{"formula": "monoclinic Sn3Ge4", "sg": "C2/m", "xc": "r2SCAN", "volume [Å³/atom]": 27.9}
{"formula": "tetragonal Sc2SbTe", "sg": "P4/mmm", "case": "selenium-for-tellurium substitution, on 1 of 8 sublattice sites", "xc": "HSE12s", "density of states within about 0.4 eV of the Fermi level [states/eV per atom]": 0.370}
{"formula": "orthorhombic Na3NbS2Se2", "sg": "Fmm2", "case": "neutral niobium antisite on the sodium site (14-fold site), 32-atom supercell", "xc": "PBE0-1/3", "calculated gap between filled and empty levels [eV]": 2.092, "net spin moment of the cell [μB]": 2, "largest spin moment on one atom [μB]": 1.249}
{"formula": "orthorhombic Cd2Zn2S3Se", "sg": "Amm2", "case": "iodine-for-sulfur substitution (site 2 of 2), on 1 of 12 sublattice sites", "xc": "MACE-MPA-0+D3(BJ) (machine-learned potential)", "substitution energy [eV]": 0.78}
{"formula": "trigonal U2PN2", "sg": "P-3m1", "case": "selenium-for-phosphorus substitution, on 1 of 6 sublattice sites", "xc": "PBEsol", "density of states within about 0.4 eV of the Fermi level [states/eV per atom]": 1.754, "spin polarisation near the Fermi level [%]": 32.75, "net spin moment of the cell [μB]": 9.71, "largest spin moment on one atom [μB]": 0.659}
{"formula": "AuAsTe", "sg": "C2/m", "case": "(100) surface, 11.5 Å film", "xc": "vdW-DF3-opt1", "remark": "doubtful: it includes the strain energy of another functional's geometry", "surface energy [J/m2]": 0.59}
{"formula": "monoclinic Ba2LuScAu2Te6", "sg": "C2/m", "xc": "PBEsol", "shear modulus (Hill average) [GPa]": 19.71, "Young's modulus (Hill average) [GPa]": 51.33, "highest zone-centre vibration of the computed cell [cm⁻¹]": 198.6, "Poisson's ratio (Hill average)": 0.302, "longitudinal speed of sound in a polycrystal [km/s]": 2.996, "transverse speed of sound in a polycrystal [km/s]": 1.594}
{"formula": "monoclinic CrFe5Ni6", "sg": "C2/m", "case": "(100)-oriented surface, thickness t = 18.2 Å", "xc": "BEEF-vdW", "remark": "doubtful", "density of states within about 0.2 eV of the Fermi level [states/eV per atom]": 0.851, "spin polarisation near the Fermi level [%]": -34.81, "largest spin moment on one atom [μB]": 2.727}
{"formula": "hexagonal TaSn2", "sg": "P6222", "case": "(0001)-oriented surface, thickness t = 4.9 Å", "xc": "PBEsol", "work function [eV]": 4.22}
{"formula": "trigonal FrAg3S2", "sg": "P-3m1", "xc": "HSE06", "calculated widest gap near the Fermi level [eV]": 3.035, "calculated gap between filled and empty levels [eV]": 3.035}
{"formula": "tetragonal SrZnAsF", "sg": "P4/nmm", "xc": "HSE06", "energy of formation [eV/atom]": -2.04}
{"formula": "tetragonal ScCoC2", "sg": "P4/nmm", "case": "(100)-oriented surface, thickness t = 8.3 Å", "xc": "HSE06", "remark": "doubtful: it includes the strain energy of another functional's geometry", "surface energy [J/m2]": 2.34}
{"formula": "Y2Ag2Mg2Ga", "sg": "Cm", "xc": "PBEsol", "longitudinal speed of sound in a polycrystal [km/s]": 4.241, "transverse speed of sound in a polycrystal [km/s]": 2.135, "elastic Debye temperature [K]": 257.0}
{"formula": "orthorhombic SrSiO3", "sg": "Pna21", "case": "(010)-oriented surface, thickness t = 16.9 Å", "xc": "rigid-ion Morse (force field)", "surface energy [J/m2]": 0.53}
{"formula": "orthorhombic Ti2RuCoSi2", "sg": "Pmn21", "case": "(100)-oriented surface, thickness t = 7.6 Å", "xc": "HSEsol", "work function [eV]": 4.46}
{"formula": "tetragonal NbRh4Al5", "sg": "P4/mmm", "xc": "PBEsol", "bulk modulus [GPa]": 196}
{"formula": "monoclinic ZrCl2I2", "sg": "P2/c", "case": "neutral vacancy on the chlorine sublattice, 30-atom host supercell, chemical potentials taken from the elemental phases", "xc": "MACE-MPA-0+D3(BJ) (machine-learned potential)", "defect formation energy [eV]": 3.30}
{"formula": "tetragonal Sc3PdNi2", "sg": "P4/mmm", "case": "iron-for-nickel substitution, on 1 of 8 sublattice sites", "xc": "PBEsol", "density of states within about 0.4 eV of the Fermi level [states/eV per atom]": 0.673}
{"formula": "monoclinic MgSn3Zn4O8", "sg": "Pm", "case": "nitrogen-for-oxygen substitution (site 8 of 8), on 1 of 16 sublattice sites", "xc": "B3PW91", "remark": "doubtful", "calculated widest gap near the Fermi level [eV]": 1.628}
{"formula": "monoclinic In5Ga2As2Sb5", "sg": "Cm", "case": "germanium-for-indium substitution (site 3 of 5), on 1 of 15 sublattice sites", "xc": "r2SCAN", "substitution energy [eV]": 1.11}
{"formula": "orthorhombic Rh4Cu2B3", "sg": "Amm2", "case": "neutral boron antisite on the rhodium site (site 3 of 4), 36-atom host supercell, chemical potentials taken from the elemental phases", "xc": "PBEsol", "defect formation energy [eV]": 3.68}
{"formula": "monoclinic Co2Ni3", "sg": "C2/m", "xc": "PBEsol", "bulk modulus [GPa]": 236}
{"formula": "trigonal TaNb9C5", "sg": "P3m1", "case": "boron-for-carbon substitution (site 2 of 5), B doping level: 20%", "xc": "r2SCAN", "lattice constant a [Å]": 3.139, "lattice constant c [Å]": 24.98, "mean distance from the doped site to its 6 nearest neighbours [Å]": 2.243, "change in volume per atom [%]": 0.876}
{"formula": "tetragonal V5B2C", "sg": "I4/mcm", "case": "titanium-for-vanadium substitution (8-fold site), Ti doping level: 10%", "xc": "r2SCAN", "lattice constant a [Å]": 5.582, "lattice constant c [Å]": 10.27, "mean distance from the doped site to its 8 nearest neighbours [Å]": 2.393, "change in volume per atom [%]": 1.814}
{"formula": "tetragonal V2MoO6", "sg": "P42/mnm", "xc": "PBEsol", "bulk modulus [GPa]": 269}
{"formula": "BaSrPt", "sg": "F-43m", "case": "Cu substituting for Pt, 1 in 8", "xc": "r2SCAN", "lattice constant a [Å]": 7.554, "mean distance from the doped site to its 8 nearest neighbours [Å]": 3.332, "change in volume per atom [%]": 0.931}
{"formula": "tetragonal CaZn3Al", "sg": "I4mm", "xc": "r2SCAN+D3(BJ)", "energy of formation [eV/atom]": -0.24}
{"formula": "trigonal Na3InCl6", "sg": "P-31c", "xc": "r2SCAN+rVV10", "calculated widest gap near the Fermi level [eV]": 4.523, "calculated gap between filled and empty levels [eV]": 4.523}
{"formula": "InGaAlAs3", "sg": "P3m1", "case": "(11-20) surface, 10.3 Å film", "xc": "PBEsol", "surface energy [J/m2]": 0.64}
{"formula": "hexagonal Ti3Co2Al3", "sg": "P-62m", "case": "(10-10)-oriented surface, thickness t = 5.8 Å", "xc": "WC", "work function [eV]": 3.69}
{"formula": "tetragonal Ba2MgAl3Ge4", "sg": "P-4m2", "case": "neutral vacancy on the germanium sublattice (site 2 of 3), 30-atom host supercell, chemical potentials taken from the elemental phases", "xc": "PBEsol", "defect formation energy [eV]": 0.98}
{"formula": "La5As4Bi", "sg": "I4/mmm", "xc": "r2SCAN", "lattice constant a [Å]": 4.458, "lattice constant c [Å]": 31.43, "density [g/cm³]": 6.395, "mean distance to the nearest neighbour [Å]": 3.084, "shortest distance between two atoms [Å]": 3.040}